Computed values

Crystal, Case, Theory, Remark, "Base-10 logarithm of the per-site net rate in s⁻¹ at 150 °C, assuming no competing reactions", "Base-10 logarithm of the per-site net rate in s⁻¹ at 250 °C, assuming no competing reactions", "Base-10 logarithm of the per-site net rate in s⁻¹ at 350 °C, assuming no competing reactions", "Base-10 logarithm of the per-site net rate in s⁻¹ at 450 °C, assuming no competing reactions"
bare Ta(110), "reaction BuSH → SBu* + H* (by S-H scission; BuSH = butanethiol), 1.23 nm² cell, gas at 10 Pa", transition-state theory on optB88-vdW//r2SCAN+rVV10, r2SCAN+rVV10 missed its lab check on sticking probabilities; an upper limit; no saddle was found, 4.4, 4.4, 4.3, 4.3
amorphous SiO2 film surface with an areal OH density of 4.1/nm², "reaction O-H* + Ru(cymene)(chd) → O-Ru(chd)(cymene·H)* (Ru(cymene)(chd) = (1,3-cyclohexadiene)(p-cymene)ruthenium), 1.45 nm² supercell, gas pressure 10 Pa", transition-state theory on ωB97M-V//r2SCAN+rVV10, "r2SCAN+rVV10 missed its lab check on sticking probabilities; a lower path may exist; one patch of a glass that a learned potential made; the adsorbed and transition states count from slightly different forms of the surface; the product can fall back, so it assumes a further step that takes 1 s; the reference surface relaxed to a lower form; the slab has a lower form; with estimated vibrations", -9.0, -8.7, -9.9, -10.7